Relaxed structures from a DFT study of these cases:
- a layer of atomic N on the Si/Ti-terminated TiSi(210) surface; axes b < c < a, 5.1 N atoms/nm²
- subsurface interstitial N under the Si/Ti-terminated TiSi(210) surface; axes b < c < a
- inward diffusion of N at the Si/Ti-terminated TiSi(210) surface; axes b < c < a
- outward diffusion of N at the Si/Ti-terminated TiSi(210) surface; axes b < c < a
- the transition state for diffusion of N into the Si/Ti-terminated TiSi(210) surface; axes b < c < a

They can include metastable forms, forms that only their symmetry keeps from distorting, and reference structures, such as a clean host or a free molecule. Many lattices were held, and may come from another functional. Learned potentials proposed many of the starting structures, and made any amorphous part.

A slab (5 N, 40 Si and 40 Ti atoms), relaxed in rev-vdW-DF2 with the first 24 atoms held:
85
Lattice="10.9641 0 0 -4.5495 8.8918 0 0 0 24" pbc="T T F"
Si 2.249 3.132 5.5
Si 7.063 4.437 5.5
Si -0.026 7.578 5.5
Si 4.788 8.883 5.5
Ti 0.701 1.08 5.642
Ti 4.493 4.382 5.642
Ti -1.574 5.526 5.642
Ti 2.218 8.828 5.642
Ti 3.853 1.25 6.136
Ti 8.75 2.393 6.136
Ti 1.578 5.696 6.136
Ti 6.475 6.839 6.136
Si 6.18 2.338 6.278
Si 0.03 3.644 6.278
Si 3.905 6.785 6.278
Si -2.245 8.089 6.278
Si -0.157 1.901 7.926
Si 4.657 3.206 7.926
Si -2.432 6.347 7.926
Si 2.382 7.652 7.926
Ti 2.087 3.151 8.068
Ti 6.984 4.295 8.068
Ti -0.188 7.597 8.068
Ti 4.709 8.741 8.068
Ti 1.445 0.028 8.567
Ti 6.35 1.155 8.573
Ti -0.83 4.475 8.558
Ti 4.075 5.6 8.564
Si 3.772 1.111 8.698
Si 8.592 2.407 8.704
Si 1.498 5.557 8.694
Si 6.315 6.86 8.702
Si 6.131 5.115 10.344
Si 8.406 0.669 10.367
Si 2.258 1.976 10.356
Si -0.013 6.424 10.353
Ti -0.319 1.907 10.52
Ti 4.581 3.058 10.507
Ti -2.592 6.373 10.504
Ti 2.31 7.51 10.511
Ti 7.742 3.232 10.985
Ti 1.681 4.38 10.967
Ti 5.461 7.68 11
Ti -0.595 8.827 10.983
Si 6.197 1.189 11.147
Si -0.874 4.314 11.105
Si 3.912 5.623 11.125
Si -3.173 8.784 11.129
Si -2.348 5.147 12.723
Si -0.116 0.752 12.837
Si 3.74 3.898 12.801
Si 1.484 8.349 12.807
Ti 2.191 1.858 12.929
Ti 5.995 5.116 12.918
Ti -0.087 6.313 12.932
Ti 8.26 0.736 12.953
Ti 5.368 2.031 13.428
Ti -0.718 3.151 13.39
Ti 3.069 6.464 13.409
Ti -2.946 7.629 13.396
Si 1.51 4.411 13.537
Si 7.658 3.139 13.581
Si 5.368 7.575 13.575
Si -0.723 8.881 13.559
N 6.69 6.437 14.281
Si 1.22 2.795 15.268
Ti 8.215 5.33 15.332
Si -1.07 7.257 15.286
Si 3.898 8.288 15.305
Ti 3.582 3.791 15.384
Si 6.161 3.788 15.382
Ti 1.312 8.228 15.396
Ti -0.358 0.789 15.451
Ti 2.941 0.931 15.806
Ti 7.908 1.848 15.829
Ti 0.665 5.392 15.788
Ti 5.714 6.367 15.979
Si -0.927 3.467 16.189
Si 3.133 6.188 16.211
Si 5.397 1.719 16.286
Si -3.141 7.967 16.54
N 9.566 1.861 16.744
N 3.801 2.349 16.731
N 1.55 6.777 16.734
N 7.392 6.309 16.902

A slab (5 N, 40 Si and 40 Ti atoms), relaxed in rev-vdW-DF2 with the first 24 atoms held:
85
Lattice="10.9641 0 0 -4.5495 8.8918 0 0 0 24" pbc="T T F"
Si 2.249 3.132 5.5
Si 7.063 4.437 5.5
Si -0.026 7.578 5.5
Si 4.788 8.883 5.5
Ti 0.701 1.08 5.642
Ti 4.493 4.382 5.642
Ti -1.574 5.526 5.642
Ti 2.218 8.828 5.642
Ti 3.853 1.25 6.136
Ti 8.75 2.393 6.136
Ti 1.578 5.696 6.136
Ti 6.475 6.839 6.136
Si 6.18 2.338 6.278
Si 0.03 3.644 6.278
Si 3.905 6.785 6.278
Si -2.245 8.089 6.278
Si -0.157 1.901 7.926
Si 4.657 3.206 7.926
Si -2.432 6.347 7.926
Si 2.382 7.652 7.926
Ti 2.087 3.151 8.068
Ti 6.984 4.295 8.068
Ti -0.188 7.597 8.068
Ti 4.709 8.741 8.068
Ti 1.428 0.015 8.549
Ti 6.341 1.155 8.616
Ti -0.823 4.471 8.578
Ti 4.082 5.599 8.581
Si 3.761 1.115 8.679
Si 8.585 2.412 8.711
Si 1.511 5.552 8.696
Si 6.316 6.847 8.707
Si 2.173 1.977 10.268
Si 0.004 6.385 10.346
Si 8.441 0.669 10.359
Si 6.139 5.1 10.375
Ti -0.328 1.929 10.517
Ti -2.585 6.355 10.513
Ti 2.295 7.54 10.522
Ti 4.535 3.014 10.575
Ti -0.628 8.785 10.898
Ti 7.771 3.242 11.021
Ti 1.735 4.378 10.99
Ti 5.51 7.703 11
Si -3.151 8.779 11.131
Si 6.241 1.163 11.207
Si -0.864 4.328 11.152
Si 3.946 5.684 11.151
N 4.43 1.43 12.029
Si -0.043 0.799 12.819
Ti 2.397 1.86 12.839
Si -2.337 5.246 12.827
Ti 8.303 0.747 12.95
Si 3.806 4.03 12.867
Ti -0.019 6.327 12.925
Si 1.613 8.286 12.864
Ti 6.06 5.172 12.968
Ti -0.637 3.194 13.426
Ti -2.884 7.656 13.426
Ti 3.176 6.478 13.468
Ti 5.458 2.124 13.557
Si 7.769 3.175 13.608
Si 1.584 4.444 13.561
Si 5.482 7.598 13.574
Si -0.615 8.809 13.595
Si 1.347 2.781 15.246
Si -0.939 7.223 15.322
Si 3.993 8.334 15.3
Ti -0.226 0.75 15.4
Ti 3.696 3.801 15.434
Si 6.276 3.913 15.357
Ti -2.493 5.202 15.427
Ti 1.417 8.282 15.415
Ti 3.097 0.953 15.79
Ti 0.805 5.391 15.826
Ti 5.793 6.386 15.849
Ti 8.053 1.924 15.856
Si -3.052 7.889 16.249
Si 5.544 1.81 16.348
Si -0.766 3.418 16.257
Si 3.26 6.247 16.269
N 1.65 6.823 16.744
N 9.726 1.789 16.753
N 3.914 2.36 16.777
N 7.444 6.267 16.772

A slab (5 N, 40 Si and 40 Ti atoms), relaxed in rev-vdW-DF2 with the first 24 atoms held:
85
Lattice="10.9641 0 0 -4.5495 8.8918 0 0 0 24" pbc="T T F"
Si 2.249 3.132 5.5
Si 7.063 4.437 5.5
Si -0.026 7.578 5.5
Si 4.788 8.883 5.5
Ti 0.701 1.08 5.642
Ti 4.493 4.382 5.642
Ti -1.574 5.526 5.642
Ti 2.218 8.828 5.642
Ti 3.853 1.25 6.136
Ti 8.75 2.393 6.136
Ti 1.578 5.696 6.136
Ti 6.475 6.839 6.136
Si 6.18 2.338 6.278
Si 0.03 3.644 6.278
Si 3.905 6.785 6.278
Si -2.245 8.089 6.278
Si -0.157 1.901 7.926
Si 4.657 3.206 7.926
Si -2.432 6.347 7.926
Si 2.382 7.652 7.926
Ti 2.087 3.151 8.068
Ti 6.984 4.295 8.068
Ti -0.188 7.597 8.068
Ti 4.709 8.741 8.068
Ti 1.444 0.029 8.559
Ti 6.349 1.155 8.591
Ti -0.83 4.481 8.573
Ti 4.075 5.6 8.573
Si 3.79 1.099 8.741
Si 8.591 2.409 8.7
Si 1.493 5.561 8.699
Si 6.315 6.853 8.695
Si 2.242 1.995 10.321
Si 8.406 0.676 10.359
Si 6.141 5.121 10.356
Si -0.02 6.463 10.362
Ti -0.334 1.934 10.494
Ti 4.586 3.069 10.499
Ti -2.59 6.383 10.523
Ti 2.335 7.5 10.482
Ti 7.74 3.242 10.982
Ti 1.678 4.41 10.987
Ti 5.466 7.685 10.975
Si -0.905 4.334 11.128
Si 3.936 5.626 11.142
Si -3.21 8.788 11.102
Si 6.199 1.175 11.174
Ti -0.632 8.879 11.191
Si -0.149 0.765 12.782
Ti 2.027 1.993 12.829
Si 3.76 3.895 12.797
Si -2.395 5.224 12.821
Si 1.661 8.254 12.793
Ti 8.314 0.688 12.943
Ti 6.005 5.117 12.928
Ti -0.013 6.165 12.884
N 3.319 0.786 13.411
Ti 5.229 1.892 13.432
Ti -0.722 3.18 13.418
Ti -2.842 7.725 13.44
Si 7.65 3.084 13.535
Ti 3.182 6.406 13.471
Si 1.561 4.423 13.601
Si 5.487 7.543 13.557
Si -0.337 8.303 13.82
Si 1.239 2.762 15.282
Si 6.174 3.791 15.258
Si 3.987 8.244 15.299
Ti -0.281 0.71 15.377
Ti 3.61 3.753 15.394
Ti -2.588 5.103 15.39
Ti 1.482 8.15 15.485
Ti 2.977 0.849 15.574
Si -1.01 7.111 15.625
Ti 7.983 1.85 15.793
Ti 5.734 6.28 15.799
Ti 0.771 5.312 15.892
Si 5.433 1.702 16.211
Si -0.873 3.359 16.269
Si 3.261 6.139 16.31
Si -3.195 7.87 16.271
N 3.798 2.228 16.636
N 9.628 1.712 16.729
N 7.385 6.2 16.728
N 1.677 6.693 16.833
